cubic cadmium sulfide (100)/chalcopyrite magnesium germanium arsenide (001) stack | r2SCAN+rVV10 with HSE06 band edges (remark: not checked against measurements) | ΔEv (CdS relative to MgGeAs2) -0.92 eV | ΔEc (CdS relative to MgGeAs2) -0.32 eV
tetragonal InGaP2(001) [zincblende (100)]/zinc-blende beryllium telluride (100) stack, fit 2 | HSE06 (remark: not checked against measurements) | ΔEv (InGaP2 relative to BeTe) -0.55 eV | ΔEc (InGaP2 relative to BeTe) -1.13 eV